compound  symmetry  method  result
Mg3InGaO6  R3m  r2SCAN  ordinary index of refraction no (E ⊥ c) 1.842; n (E ∥ c) 1.789
monoclinic ScAg3Y2S6  No. 12  r2SCAN  E_form -1.48 eV atom⁻¹